Simulation summary

With r2SCAN, we obtain for Sn₂AuRh [P3̄m1, no. 164] a degree of current spin polarization (negative when minority-spin dominated) of 0.00 %, a smallest principal value of the plasma frequency tensor of 5.01 eV, a max. eigenvalue of the ωp tensor of 7.69 eV, a ρ × λ of 10.4 10⁻¹⁶ Ω m², a ρ0λ along the optimal transport axis of 8.4 10⁻¹⁶ Ω m² and a resistivity–mean free path product along the least favorable axis of 19.7 10⁻¹⁶ Ω m².
With r2SCAN, we obtain for A15 SnMo₃ a degree of current spin polarization (negative when minority-spin dominated) of 0.00 %, a smallest principal value of the plasma frequency tensor of 5.33 eV, a max. eigenvalue of the ωp tensor of 5.33 eV, a ρ × λ of 10.0 10⁻¹⁶ Ω m², a ρ0λ along the optimal transport axis of 10.0 10⁻¹⁶ Ω m² and a resistivity–mean free path product along the least favorable axis of 10.0 10⁻¹⁶ Ω m².
Calculations on Nb₃C₂ [C2/m, no. 12] with r2SCAN+rVV10 yield a degree of current spin polarization (negative when minority-spin dominated) of 0.00 %, an rms group velocity of electrons at the Fermi energy of 3.70 10⁵ m/s, a smallest principal value of the plasma frequency tensor of 3.36 eV, a ρ × λ of 14.5 10⁻¹⁶ Ω m², a ρ0λ along the optimal transport axis of 11.5 10⁻¹⁶ Ω m² and a resistivity–mean free path product along the least favorable axis of 16.9 10⁻¹⁶ Ω m².
Calculations on cubic perovskite NbSrO₃ with r2SCAN yield a degree of current spin polarization (negative when minority-spin dominated) of 0.00 %, a smallest principal value of the plasma frequency tensor of 4.83 eV, a max. eigenvalue of the ωp tensor of 4.83 eV, a ρ × λ of 14.7 10⁻¹⁶ Ω m², a ρ0λ along the optimal transport axis of 14.7 10⁻¹⁶ Ω m² and a resistivity–mean free path product along the least favorable axis of 14.7 10⁻¹⁶ Ω m².